Mn5GaAl4 (P4/mmm) / r²SCAN / crystallographic density D_x: 5.415 g cm⁻³ / mean distance to the closest neighbouring atom: 2.618 Å / cell length a: 3.042 Å / unit-cell parameter c: 14.99 Å / average distance from the Mn site to its 8 nearest neighbors: 2.622 Å
beta-tin elemental silicon / LDA (remark: doubtful: it includes the strain energy of another functional's geometry) / energy per atom referenced to the P6/mmm structure: -6.56 meV per atom
alpha-elemental magnesium, (0001) plane strained biaxially by +2% / r²SCAN (remark: doubtful: the k-mesh, or the interpolation on it, may be too coarse) / strain energy E_s: 4.761 meV per atom / average in-plane stress (tensile positive): 1.773 GPa
Ag₇Pb (Fm-3m) / SevenNet-0 (machine-learned potential) / volume per atom: 19.4 Å^3/atom
CClF3 (Cmc21), at 1.5 GPa / HSE06+D3 (remark: doubtful: two programs disagree under rVV10) / cell length a: 6.888 Å / cell length b: 9.294 Å / minimum first-shell coordination distance d_min of C: 1.332 Å / maximum distance from C to its first-shell neighbors: 1.333 Å / volumetric change: -13.42 %
MnFe₅Al₆ (P4/mmm), +1.12% [110]/[001] shear strain / PET-OMat-S (machine-learned potential) / strain energy E_s: 0.625 meV per atom / τ_shear: 1.474 GPa
PN₂Cl₅ (P1) / HSE06+D3 / volume per atom: 28.9 Å^3/atom
W₂Mo₅ (I4/mmm) / GGA-PBEsol / mean density of states in a window of roughly ±0.2 eV centred on E_F: 0.587 states/eV per atom / arithmetic mean of the Voigt and Reuss shear moduli: 134.3 GPa / polycrystalline Young's modulus (Hill): 349.6 GPa / C11: 510.0 GPa / C12: 184.9 GPa / C13: 183.9 GPa
C₇H₁₀Se₅ (P1) / rVV10 (remark: doubtful) / electron band mass: 3.49 m0
Co₃PtNi₄ (Cm) / EAM (force field) (remark: without LO-TO splitting) / highest-frequency Γ mode without LO–TO splitting: 308 cm-1
NaAgTlPO4 (I-4) / r2SCAN+D3(BJ) / electron band mass: 0.63 m0
Cs2PuCl6 (P-3m1) / HISS (remark: doubtful) / electron band mass: 4.44 m0
MgPt6Ga (P4/mmm) / MACE-MPA-0 (machine-learned potential) / arithmetic mean of the Voigt and Reuss shear moduli: 64.97 GPa / polycrystalline Young's modulus (Hill): 174.9 GPa / C11: 238.8 GPa / C12: 164.3 GPa / C13: 162.8 GPa / C33: 243.6 GPa
hexagonal GST225 (P-3m1), +3% [1-100]/[0001] shear strain / r2SCAN+rVV10 / strain energy E_s: 1.854 meV per atom / τ_shear: 0.554 GPa
TaVW6 (Cmmm) / GGA-PBEsol / min. optical phonon freq. at Γ (imag. as negative): 139.4 cm-1
BiTl₂FeO₆ (P1), parallel spins / SOGGA / max. atomic spin moment m_s: 3.884 μB